Simulation summary

RuRh3Be16Al4 (space group P3m1, #156) by DFT-r2SCAN => 300 K resistivity of 8-nm-wide square nanowires calculated with the r²SCAN functional 44.7 micro-ohm cm
ScHfN2 (space group P4/mmm, #123) by DFT-r2SCAN => 300 K resistivity of 8-nm-wide square nanowires calculated with the r²SCAN functional 19.0 micro-ohm cm
ScIrAl (space group Cmcm, #63) by DFT-r2SCAN => 300 K resistivity of 8-nm-wide square nanowires calculated with the r²SCAN functional 23.0 micro-ohm cm
fluorite-type CuAl2 by DFT-r2SCAN => 300 K resistivity of 8-nm-wide square nanowires calculated with the r²SCAN functional 12.6 micro-ohm cm